Relaxed structures from a DFT study of Mg on Ga's site at the Ga core of the Frank partial of vacancy type in GaAs (F-43m)

They can include metastable forms and reference structures, such as a clean host or a free molecule. Learned potentials proposed many of the starting structures, and made any amorphous part.

The defect in the dipole's cell (As308Ga307Mg, charge +1), relaxed in r2SCAN:
616
Lattice="21.3215 -21.2769 -1.8854 20.0624 21.2769 1.9412 0 0 16.0337" pbc="T T T"
Ga 26.281 -11.045 0.032
As 26.276 -8.585 0.039
Ga 28.52 -7.627 -0.007
Ga 7.865 -6.646 0.044
As 28.499 -5.215 0.032
As 7.915 -4.175 0.034
Ga 30.508 -3.859 -0.023
Ga 10.277 -3.62 -0.028
Ga 3.361 -2.958 0.032
Ga 26.329 -1.259 0.027
As 3.506 -0.473 0.044
As 37.736 -0.341 0.046
As 19.118 -18.331 0.088
Ga 21.504 -17.574 0.094
As 21.586 -15.112 0.074
Ga 23.942 -14.337 0.063
Ga 16.95 -14.095 0.076
As 23.964 -11.874 0.055
As 16.998 -11.632 0.072
Ga 19.343 -10.946 0.069
Ga 12.426 -10.406 0.077
As 19.37 -8.497 0.069
As 12.442 -7.951 0.091
Ga 21.689 -7.753 0.06
Ga 14.808 -7.388 0.063
As 33.05 -7.394 0.053
Ga 35.277 -6.223 0.074
As 21.693 -5.31 0.064
As 14.842 -4.956 0.067
Ga 23.987 -4.537 0.052
Ga 17.186 -4.322 0.075
As 35.277 -3.698 0.07
Ga 37.654 -2.832 0.062
As 24.066 -2.108 0.051
As 17.242 -1.904 0.099
Ga 19.558 -1.168 0.083
Ga 12.697 -0.591 0.103
Ga 14.952 2.127 0.223
As 12.597 1.743 0.879
Ga 9.469 7.57 1.795
As 7.359 6.184 1.945
As 14.089 7.67 1.932
As 9.525 10.038 1.89
Ga 11.666 11.358 1.936
Ga 27.456 -14.298 2.042
As 27.457 -11.793 2.049
Ga 29.664 -10.645 2.029
As 29.695 -8.164 2.049
Ga 25.131 -7.778 2.049
Ga 27.351 -4.394 2
As 4.508 -3.839 2.034
Ga 6.897 -3.17 2.036
As 27.63 -1.996 1.994
As 7.177 -0.655 2.027
As 34.119 -0.225 2.037
Ga 4.821 0.316 2.024
Ga 38.978 0.468 2.049
Ga 25.311 1.932 2.037
As 4.973 2.819 2.014
As 32.169 3.514 1.99
Ga 7.378 3.603 2.023
Ga 34.562 4.042 2.012
As 25.311 4.341 2.02
As 18.536 4.528 2.047
Ga 27.663 4.893 2.023
Ga 20.826 5.303 2.029
As 34.656 6.525 2.008
As 27.729 7.332 2.001
As 20.845 7.743 1.994
Ga 30.1 7.858 2
Ga 23.162 8.474 1.995
Ga 16.337 8.592 1.968
As 30.122 10.315 1.995
As 23.188 10.919 1.982
As 16.306 11.036 1.956
Ga 25.529 11.594 1.987
Ga 18.615 11.87 1.968
As 25.563 14.044 1.978
As 18.638 14.327 1.959
Ga 20.982 15.105 1.968
As 21.051 17.565 1.96
As 22.687 -18.404 2.104
Ga 17.956 -17.477 2.092
As 25.117 -15.148 2.072
As 18.068 -15.003 2.081
Ga 20.428 -14.273 2.08
As 20.475 -11.812 2.073
As 13.543 -11.339 2.07
Ga 22.809 -11.047 2.063
Ga 15.894 -10.715 2.076
As 22.826 -8.591 2.062
As 15.916 -8.265 2.079
As 8.957 -7.573 2.055
Ga 18.262 -7.619 2.075
Ga 11.305 -6.966 2.066
Ga 31.809 -6.85 2.054
As 25.116 -5.334 2.059
As 18.287 -5.183 2.08
As 11.321 -4.482 2.073
Ga 20.599 -4.449 2.074
Ga 13.728 -4.112 2.072
As 31.844 -4.02 2.069
Ga 34.122 -2.794 2.069
As 20.688 -2.014 2.079
As 13.702 -1.716 2.081
Ga 22.998 -1.253 2.083
Ga 16.078 -1.069 2.089
Ga 31.91 1.064 2.137
As 22.995 1.174 2.053
As 16.254 1.323 2.098
Ga 18.522 2.098 2.07
Ga 13.992 5.273 2.132
Mg 30.215 -1.656 2.316
As 11.569 4.751 2.546
As 12.743 1.503 3.392
As 10.848 6.891 3.67
Ga 12.893 8.292 3.913
As 12.888 10.732 3.932
As 19.986 20.881 3.949
As 12.443 -7.941 4.047
As 35.295 -3.704 4.05
Ga 3.361 -2.961 4.031
As 3.51 -0.477 4.003
As 30.613 0.233 4.04
Ga 1.176 0.4 3.998
Ga 35.416 0.549 4.043
As 26.421 1.119 4.042
Ga 15.04 2.12 4.034
As 35.637 3.068 4.027
Ga 3.754 3.651 4
As 28.762 4.014 4.019
As 21.916 4.45 4.038
Ga 31.126 4.478 4.021
Ga 24.226 5.18 4.036
Ga 17.431 5.352 4.05
As 31.209 6.933 4.009
Ga 33.573 7.479 4.017
As 24.274 7.611 3.997
As 17.438 7.787 3.99
Ga 26.616 8.258 3.981
Ga 19.737 8.587 3.999
As 26.643 10.694 3.984
As 19.749 11.037 3.977
Ga 29.014 11.243 3.997
Ga 15.133 11.783 3.958
Ga 22.078 11.795 3.983
As 15.149 14.264 3.951
As 22.121 14.252 3.974
Ga 24.477 14.963 3.984
Ga 17.475 15.139 3.961
As 17.513 17.607 3.951
Ga 19.886 18.405 3.959
As 19.119 -18.334 4.102
Ga 21.505 -17.578 4.109
As 21.585 -15.115 4.088
Ga 23.94 -14.339 4.081
Ga 16.945 -14.103 4.083
As 23.957 -11.873 4.072
As 16.998 -11.638 4.077
Ga 26.27 -11.038 4.058
Ga 19.343 -10.947 4.077
Ga 12.431 -10.396 4.059
As 26.264 -8.571 4.064
As 19.374 -8.497 4.077
Ga 21.695 -7.752 4.071
Ga 28.487 -7.56 4.063
Ga 14.806 -7.369 4.089
As 33.056 -7.416 4.05
Ga 7.858 -6.642 4.059
Ga 35.28 -6.231 4.055
As 21.706 -5.307 4.074
As 28.422 -5.124 4.071
As 14.832 -4.932 4.1
Ga 24 -4.524 4.07
Ga 17.181 -4.32 4.085
As 7.9 -4.168 4.065
Ga 37.666 -2.831 4.067
As 24.145 -2.1 4.08
As 17.238 -1.901 4.075
Ga 26.451 -1.261 4.05
Ga 19.551 -1.163 4.067
Ga 12.706 -0.784 4.14
As 37.746 -0.34 4.054
As 19.563 1.267 4.098
Ga 21.866 2.015 4.056
As 8.555 2.612 4.051
As 15.168 4.514 4.092
Ga 30.636 -4.213 4.16
Ga 10.267 -3.644 4.179
Ga 8.25 0.108 4.152
Ga 11.026 3.093 4.257
Ga 28.694 1.678 4.739
As 10.352 -1.225 4.819
Ga 9.558 7.322 5.794
As 9.593 9.883 5.843
As 7.348 6.146 5.907
As 13.992 7.539 5.943
Ga 11.669 11.328 5.924
As 27.482 -11.805 6.047
Ga 29.705 -10.673 5.967
As 29.754 -8.183 6.025
As 4.472 -3.854 6.043
As 34.183 -0.307 6.05
Ga 4.672 0.337 6.034
Ga 31.978 0.857 5.989
Ga 25.244 1.895 6.034
As 4.956 2.821 6.003
As 32.166 3.398 5.998
Ga 7.378 3.595 6.023
Ga 34.532 4.027 6.028
As 25.347 4.324 6.018
Ga 27.688 5.005 5.988
Ga 20.81 5.292 6.042
As 34.651 6.512 6.023
As 27.718 7.412 5.993
As 20.857 7.735 5.999
Ga 30.104 7.874 6.008
Ga 16.25 8.524 5.984
Ga 23.171 8.476 5.998
As 30.129 10.327 6.004
As 23.189 10.918 5.988
As 16.282 10.99 5.966
Ga 25.535 11.574 5.993
Ga 18.595 11.847 5.977
As 25.563 14.03 5.99
As 18.629 14.311 5.967
Ga 20.975 15.097 5.974
As 21.049 17.56 5.965
As 22.699 -18.403 6.117
Ga 17.946 -17.481 6.102
As 25.138 -15.148 6.081
As 18.062 -15.005 6.09
Ga 20.421 -14.274 6.089
Ga 27.493 -14.315 6.054
As 20.472 -11.812 6.083
As 13.532 -11.319 6.077
Ga 22.804 -11.044 6.076
Ga 15.892 -10.729 6.081
As 22.824 -8.587 6.077
As 15.917 -8.284 6.08
Ga 25.127 -7.768 6.076
As 8.97 -7.58 6.061
Ga 18.259 -7.624 6.082
Ga 11.354 -7.095 6.078
Ga 31.869 -6.803 6.075
As 25.125 -5.322 6.075
As 18.282 -5.19 6.085
As 11.407 -4.666 6.087
Ga 20.593 -4.456 6.077
Ga 27.36 -4.363 6.148
As 31.932 -4.231 6.142
Ga 13.74 -4.008 6.106
Ga 6.838 -3.171 6.066
Ga 34.139 -2.884 6.061
As 20.656 -2.023 6.075
As 27.67 -1.965 6.118
As 13.851 -1.563 6.149
Ga 22.97 -1.264 6.065
Ga 16.199 -1.027 6.095
As 6.926 -0.64 6.087
Ga 38.986 0.464 6.065
As 22.956 1.163 6.053
As 16.053 1.376 6.14
Ga 18.387 2.113 6.084
As 18.507 4.54 6.073
Ga 13.895 5.087 6.077
As 12.109 3.441 6.387
Ga 28.638 1.785 7.226
As 10.381 -1.189 7.346
Ga 29.556 -1.689 7.814
As 10.708 6.867 7.849
Ga 12.824 8.218 7.935
As 12.866 10.689 7.934
Ga 10.277 -3.62 7.989
Ga 3.36 -2.959 8.05
Ga 26.31 -1.247 8.005
Ga 8.335 0.202 7.967
Ga 1.175 0.401 8.039
As 30.577 0.481 7.991
As 26.417 1.135 8.03
As 35.629 3.054 8.034
Ga 3.775 3.652 8.009
As 28.742 4.081 7.986
As 21.924 4.449 8.039
Ga 31.125 4.462 7.989
Ga 24.23 5.186 8.002
As 31.211 6.923 8.006
Ga 33.567 7.493 8.02
As 24.271 7.615 8.006
As 17.445 7.787 7.985
Ga 26.617 8.246 8.014
Ga 19.742 8.585 7.992
As 26.641 10.685 8.004
As 19.748 11.033 7.983
Ga 29.009 11.24 8.007
Ga 15.109 11.771 7.958
Ga 22.076 11.789 7.989
As 22.112 14.244 7.982
As 15.136 14.261 7.95
Ga 24.463 14.952 7.988
Ga 17.467 15.136 7.965
As 17.513 17.607 7.962
Ga 19.891 18.407 7.968
As 20.011 20.883 7.96
As 19.115 -18.337 8.107
Ga 21.502 -17.576 8.112
As 21.585 -15.114 8.092
Ga 23.941 -14.338 8.082
Ga 16.945 -14.099 8.093
As 23.965 -11.875 8.075
As 16.996 -11.635 8.089
Ga 26.282 -11.045 8.058
Ga 19.34 -10.947 8.087
Ga 12.426 -10.405 8.093
As 26.281 -8.588 8.066
As 19.368 -8.499 8.087
As 12.441 -7.951 8.108
Ga 21.687 -7.753 8.082
Ga 28.525 -7.627 8.057
Ga 14.808 -7.388 8.08
As 33.075 -7.444 8.069
Ga 7.864 -6.646 8.06
Ga 35.282 -6.244 8.073
As 21.693 -5.31 8.084
As 28.515 -5.223 8.083
As 14.841 -4.956 8.083
Ga 23.987 -4.537 8.08
Ga 17.185 -4.322 8.091
As 7.914 -4.175 8.05
Ga 30.524 -3.854 8.132
As 35.292 -3.719 8.08
Ga 37.657 -2.839 8.08
As 24.054 -2.107 8.095
As 17.239 -1.903 8.113
Ga 19.552 -1.167 8.091
Ga 12.698 -0.591 8.118
As 3.506 -0.473 8.063
As 37.735 -0.346 8.07
Ga 35.395 0.531 8.072
As 19.568 1.263 8.057
Ga 21.868 2.014 8.054
As 8.588 2.819 8.05
As 15.109 4.531 8.12
Ga 17.386 5.355 8.082
Ga 14.952 2.125 8.239
Ga 10.731 4.351 8.168
As 12.597 1.742 8.895
Ga 9.471 7.568 9.806
As 14.087 7.672 9.942
As 9.53 10.032 9.899
Ga 11.679 11.336 9.937
Ga 29.684 -10.633 10.044
As 27.705 -1.956 10.03
As 7.178 -0.656 10.044
Ga 4.822 0.315 10.041
Ga 31.887 0.985 10.02
Ga 25.3 1.961 10.026
As 4.974 2.818 10.03
As 32.161 3.467 10.013
Ga 7.379 3.603 10.039
Ga 34.544 4.035 10.032
As 25.3 4.363 10.029
Ga 27.652 4.903 10.012
Ga 20.826 5.304 10.041
As 7.361 6.183 9.96
As 34.651 6.519 10.025
As 27.729 7.339 10.009
As 20.845 7.744 10.01
Ga 30.104 7.853 10.012
Ga 23.162 8.475 10.008
Ga 16.335 8.593 9.982
As 30.123 10.312 10.011
As 23.187 10.919 9.997
As 16.302 11.038 9.969
Ga 25.53 11.59 9.999
Ga 18.613 11.87 9.982
As 25.563 14.041 9.993
As 18.635 14.326 9.974
Ga 20.98 15.104 9.984
As 21.05 17.564 9.979
As 22.688 -18.405 10.12
Ga 17.947 -17.483 10.108
As 25.121 -15.148 10.088
As 18.064 -15.007 10.097
Ga 20.425 -14.275 10.097
Ga 27.461 -14.294 10.058
As 20.475 -11.812 10.089
As 27.472 -11.792 10.066
As 13.543 -11.337 10.086
Ga 22.81 -11.045 10.081
Ga 15.893 -10.715 10.092
As 22.831 -8.587 10.081
As 15.914 -8.265 10.096
As 29.765 -8.169 10.065
Ga 25.138 -7.768 10.071
As 8.957 -7.572 10.071
Ga 18.259 -7.62 10.091
Ga 11.305 -6.966 10.082
Ga 31.885 -6.776 10.074
As 25.14 -5.319 10.073
As 18.283 -5.183 10.097
As 11.321 -4.481 10.09
Ga 20.594 -4.45 10.089
Ga 27.394 -4.386 10.076
As 31.901 -4.267 10.09
Ga 13.728 -4.111 10.089
As 4.508 -3.841 10.051
Ga 6.896 -3.171 10.053
Ga 34.067 -2.91 10.075
As 20.66 -2.014 10.096
As 13.7 -1.715 10.097
Ga 22.957 -1.243 10.091
Ga 16.076 -1.067 10.104
As 34.086 -0.296 10.056
Ga 38.971 0.462 10.072
As 22.99 1.183 10.065
As 16.253 1.325 10.115
Ga 18.521 2.1 10.082
As 18.535 4.53 10.064
Ga 13.992 5.275 10.144
As 11.569 4.751 10.558
As 12.745 1.504 11.41
As 10.848 6.889 11.685
Ga 29.535 -1.699 11.83
Ga 12.893 8.288 11.928
As 12.889 10.723 11.948
Ga 3.36 -2.963 12.048
Ga 26.33 -1.203 11.954
As 3.511 -0.478 12.019
Ga 1.177 0.398 12.014
As 30.541 0.486 12.03
Ga 35.379 0.529 12.047
As 35.626 3.055 12.039
Ga 3.756 3.651 12.016
As 28.738 4.101 12.046
Ga 31.123 4.47 12.028
As 31.211 6.929 12.024
Ga 33.572 7.481 12.03
As 24.272 7.618 12.014
As 17.434 7.79 12.008
Ga 26.614 8.261 11.994
Ga 19.735 8.588 12.016
As 26.643 10.696 11.998
As 19.745 11.037 11.995
Ga 29.015 11.244 12.011
Ga 15.13 11.782 11.974
Ga 22.076 11.793 12
As 15.147 14.261 11.967
As 22.118 14.251 11.991
Ga 24.475 14.96 12
Ga 17.471 15.135 11.978
As 17.512 17.604 11.972
Ga 19.883 18.403 11.978
As 19.983 20.879 11.969
As 19.119 -18.337 12.114
Ga 21.505 -17.579 12.123
As 21.584 -15.117 12.104
Ga 23.939 -14.342 12.095
Ga 16.944 -14.103 12.098
As 23.958 -11.877 12.086
As 16.997 -11.639 12.094
Ga 26.271 -11.044 12.069
Ga 19.342 -10.948 12.093
Ga 12.432 -10.393 12.076
As 26.275 -8.584 12.074
As 19.371 -8.498 12.093
As 12.443 -7.939 12.064
Ga 21.691 -7.753 12.084
Ga 28.505 -7.591 12.052
As 33.079 -7.462 12.068
Ga 14.806 -7.369 12.105
Ga 7.858 -6.642 12.076
Ga 35.278 -6.25 12.083
As 21.7 -5.308 12.089
As 28.503 -5.193 12.073
As 14.83 -4.932 12.117
Ga 23.998 -4.542 12.075
Ga 17.179 -4.32 12.102
As 7.9 -4.168 12.082
Ga 30.544 -3.865 12.087
As 35.289 -3.724 12.073
Ga 37.651 -2.839 12.084
As 24.084 -2.109 12.089
As 17.228 -1.9 12.093
Ga 19.536 -1.159 12.086
As 37.724 -0.345 12.072
As 26.391 1.167 12.052
As 19.557 1.271 12.114
Ga 21.858 2.023 12.067
Ga 15.039 2.125 12.051
As 8.556 2.612 12.067
As 15.165 4.521 12.109
As 21.912 4.456 12.055
Ga 24.221 5.189 12.054
Ga 17.43 5.355 12.067
Ga 10.268 -3.644 12.197
Ga 12.707 -0.783 12.158
Ga 8.251 0.109 12.168
Ga 11.027 3.095 12.273
As 10.353 -1.224 12.837
Ga 28.617 1.81 12.801
Ga 9.56 7.32 13.812
As 7.35 6.144 13.924
As 9.6 9.872 13.858
Ga 11.679 11.314 13.95
Ga 29.712 -10.68 13.98
As 29.772 -8.198 14.024
Ga 31.876 -6.782 14.049
As 27.625 -1.964 14.021
Ga 4.673 0.336 14.049
Ga 31.949 0.876 14.037
As 4.957 2.82 14.02
As 32.159 3.409 14.025
Ga 7.379 3.595 14.04
Ga 34.533 4.028 14.038
As 25.34 4.335 14.041
Ga 27.67 5.046 14.03
As 34.648 6.513 14.037
As 27.712 7.443 14.021
As 13.987 7.547 13.968
As 20.857 7.736 14.017
Ga 30.104 7.879 14.02
Ga 16.247 8.528 14.004
Ga 23.171 8.476 14.019
As 30.13 10.331 14.019
As 23.188 10.918 14.006
As 16.276 10.994 13.988
Ga 25.535 11.573 14.011
Ga 18.59 11.848 13.997
As 25.562 14.029 14.007
As 18.624 14.311 13.987
Ga 20.971 15.096 13.992
As 21.047 17.558 13.983
As 22.699 -18.403 14.132
Ga 17.953 -17.477 14.113
As 25.138 -15.149 14.096
As 18.064 -15.001 14.105
Ga 20.423 -14.272 14.104
Ga 27.494 -14.316 14.07
As 20.473 -11.81 14.098
As 27.485 -11.808 14.06
As 13.533 -11.317 14.093
Ga 22.806 -11.044 14.089
Ga 15.893 -10.728 14.098
As 22.826 -8.586 14.089
As 15.917 -8.284 14.097
Ga 25.131 -7.769 14.074
As 8.97 -7.579 14.078
Ga 18.259 -7.625 14.098
Ga 11.354 -7.094 14.096
As 25.127 -5.32 14.084
As 18.28 -5.19 14.102
As 11.408 -4.666 14.104
Ga 20.591 -4.456 14.093
Ga 27.382 -4.406 14.065
As 31.918 -4.263 14.068
Ga 13.741 -4.008 14.124
As 4.472 -3.855 14.06
Ga 6.838 -3.171 14.083
Ga 34.097 -2.914 14.076
As 20.642 -2.022 14.092
Ga 22.948 -1.254 14.087
Ga 16.198 -1.025 14.117
As 6.928 -0.639 14.103
As 34.147 -0.317 14.065
Ga 38.982 0.461 14.073
As 22.936 1.17 14.071
Ga 25.217 1.907 14.058
Ga 18.387 2.115 14.104
As 18.506 4.542 14.091
Ga 13.894 5.094 14.097
Ga 20.809 5.293 14.063
As 13.851 -1.563 14.168
As 16.053 1.379 14.158
As 12.107 3.448 14.404
Ga 28.603 1.8 15.28
As 10.381 -1.189 15.364
Ga 29.536 -1.683 15.556
As 10.707 6.87 15.871
Ga 8.335 0.203 15.984
As 26.391 1.126 16.043
As 35.635 3.065 16.041
Ga 3.776 3.651 16.025
As 28.734 4.098 16.015
Ga 31.115 4.484 16.001
Ga 24.231 5.182 16.034
As 31.209 6.938 16.023
Ga 33.569 7.495 16.035
As 24.271 7.613 16.029
As 17.445 7.788 16.003
Ga 12.821 8.222 15.968
Ga 26.613 8.255 16.047
Ga 19.742 8.585 16.011
As 12.861 10.694 15.972
As 26.64 10.691 16.027
As 19.748 11.033 16
Ga 29.009 11.242 16.023
Ga 15.106 11.774 15.986
Ga 22.075 11.789 16.008
As 22.112 14.244 15.999
As 15.131 14.264 15.986
Ga 24.463 14.951 16.004
Ga 17.463 15.136 15.989
As 17.508 17.607 15.979
Ga 19.887 18.406 15.986
As 20.009 20.883 15.974
Ga 1.175 0.401 16.052
As 30.549 0.472 16.065
Ga 35.401 0.548 16.061
As 19.567 1.262 16.078
Ga 21.866 2.015 16.083
As 8.589 2.82 16.068
As 21.924 4.449 16.061
As 15.108 4.532 16.139
Ga 17.386 5.356 16.101
Ga 10.73 4.354 16.188
